Simulation summary

Compound; Space group; Functional; Magnetic moment [μB per atom]
RbCr2H5S; Amm2, No. 38; r²SCAN; 0.00
PbHfCl6; Amm2, No. 38; r²SCAN+rVV10; 0.00